DFT results

NaTl-type NaIn (001) (9.3 Å thin film) was studied in DFT (PBE), where its mean distance to the nearest neighbour equals 3.230 Å, its distance between the film's outermost nuclei equals 8.306 Å and its shortest distance between two atoms equals 3.146 Å.